r2SCAN predicts that HgCo<sub>5</sub>O<sub>6</sub> (space group P3m1) (at 8 GPa) has a DOS near E<sub>F</sub> (about ±0.4 eV) of 0.388 states/eV per atom, a spin polarization near the Fermi level of -52.21 % and a maximum spin magnetic moment on a single atom of 2.618 μ_B.

PBE predicts that SnSi2 (space group P3m1) (-2.4% biaxial strain in the (0001) plane) has a DOS near E<sub>F</sub> (about ±0.4 eV) of 0.204 states/eV per atom and an average in-plane normal stress (+ tensile, − compressive) of -3.498 GPa.

MS2 gives WAsBr (space group P-6m2) a DOS near E<sub>F</sub> (about ±0.4 eV) of 0.489 states/eV per atom.

PBE gives Ti<sub>2</sub>Nb<sub>3</sub>WN<sub>6</sub> (space group P3m1) a DOS near E<sub>F</sub> (about ±0.4 eV) of 0.448 states/eV per atom.

PBEsol gives ordered NiGe<sub>0.125</sub>Si<sub>0.875</sub> (space group Pm) a DOS near E<sub>F</sub> (about ±0.4 eV) of 0.280 states/eV per atom.

r2SCAN predicts that WRu (space group Fd-3m) has a DOS near E<sub>F</sub> (about ±0.4 eV) of 0.735 states/eV per atom and an energy per atom referenced to the R-3m atomic arrangement of -14.11 meV per atom.

PBEsol+D3(BJ) predicts that InGaNAs (space group Cm) has a DOS near E<sub>F</sub> (about ±0.4 eV) of 0.131 states/eV per atom.

r2SCAN predicts that ZrTa<sub>2</sub>C<sub>3</sub> (space group P-3m1) (+1.2% biaxial strain in the (0001) plane) has a DOS near E<sub>F</sub> (about ±0.4 eV) of 0.266 states/eV per atom, an energy relative to the unstrained structure of 5.888 meV per atom and an average in-plane normal stress (+ tensile, − compressive) of 6.837 GPa.

r2SCAN gives ordered Ta<sub>0.5</sub>Nb<sub>0.5</sub>O<sub>2</sub> (space group Pmmm) (+2.4% uniaxial strain along [010], other dimensions held) a DOS near E<sub>F</sub> (about ±0.4 eV) of 0.369 states/eV per atom and an applied uniaxial stress (σ > 0 for tension) of 12.94 GPa.

PBEsol gives NbW<sub>3</sub>S<sub>8</sub> (space group P-6m2) (+1% uniaxial strain along [0001]) a DOS near E<sub>F</sub> (about ±0.4 eV) of 0.187 states/eV per atom.

PBE gives La2CoNi7Zn2 (space group P-6m2) (+3% biaxial strain in the (0001) plane) a DOS near E<sub>F</sub> (about ±0.4 eV) of 0.906 states/eV per atom, a spin polarization near the Fermi level of -35.39 % and a maximum spin magnetic moment on a single atom of 1.350 μ_B.

PBEsol gives Ru<sub>2</sub>PtNiGe<sub>4</sub> (space group Pm) (+2% uniaxial strain along [100]) a DOS near E<sub>F</sub> (about ±0.4 eV) of 0.430 states/eV per atom, an energy relative to the unstrained structure of 2.799 meV per atom and an applied uniaxial stress (σ > 0 for tension) of 3.055 GPa.

r²SCAN+D3(BJ) predicts that Pt2S2SeTe (space group C2/m) has a DOS near E<sub>F</sub> (about ±0.4 eV) of 0.165 states/eV per atom.

PBEsol gives thiospinel CuV<sub>2</sub>S<sub>4</sub> (-3% biaxial strain in the (110) plane, other dimensions held) (remark: doubtful: the average over energy may be far from the value at the Fermi level itself, and can even change the other way) a DOS near E<sub>F</sub> (about ±0.4 eV) of 0.686 states/eV per atom.

PW91 predicts that HfZrRe2Si2 (space group Pm) has a DOS near E<sub>F</sub> (about ±0.4 eV) of 0.261 states/eV per atom.

r2SCAN gives SrScCu10 (space group P6/mmm) a DOS near E<sub>F</sub> (about ±0.4 eV) of 0.466 states/eV per atom.